First-principles data

Calculations on AgGa5S8 (silver gallium sulfide) in No. 111 with DFT-HSE06 yield a computed band gap of 2.3 eV.
Calculations on Mg2Pt3In in Cmmm with DFT-r2SCAN yield a computed band gap of 0.0 eV.
With DFT-HSE06, we obtain for Magnéli phase V6O11 a computed band gap of 1.5 eV.
Calculations on the Mg-V-Ni-Bi compound Mg2VNi3Bi3 in No. 9 with DFT-HSE06 yield a computed band gap of 0.2 eV.
Calculations on KRuF6 (potassium ruthenium fluoride) in No. 166 with DFT-HSE06 yield a computed band gap of 3.9 eV.
With r2SCAN+rVV10, we obtain for CuHPO3·2H2O in No. 14 a computed band gap of 1.6 eV.
Calculations on Y6O5F8 in P1 with DFT-HSE06 yield a computed band gap of 6.6 eV.
Calculations on La4O4Te3 in Amm2 with DFT-HSE06 yield a computed band gap of 1.5 eV.
Calculations on Y3AlGe3 (yttrium aluminum germanide) in No. 63 with DFT-HSE06 yield a computed band gap of 0.0 eV.
With DFT-r2SCAN, we obtain for Fe10Si in C2/m a computed band gap of 0.0 eV.
Calculations on CaCr2(P2O7)2 in No. 1 with DFT-HSE06 yield a computed band gap of 4.4 eV.
Calculations on ordered Rb1.5Na0.5NpTe3 in No. 12 with DFT-HSE06 yield a computed band gap of 1.7 eV.